DFT results

compound & symmetry & method & result \\
\hline
Rh₄Mn₁₂N & P2/m & r²SCAN & local magnetic moment on N -0.06 μB \\
CrMnB4 & P6/mmm & r²SCAN & local magnetic moment on Cr -2.17 μB; local magnetic moment on Mn 2.88 μB \\
Pt₆MnSc & P4/mmm & r²SCAN & local magnetic moment on Mn 4.11 μB \\
Pa₂TlS₅ & I4/mcm & r2SCAN+rVV10 & local magnetic moment on Pa 0.40 μB \\